Calculated properties

ZnCH2F4 (F-43m)
functional: r2SCAN
calculated band gap: 5.28 eV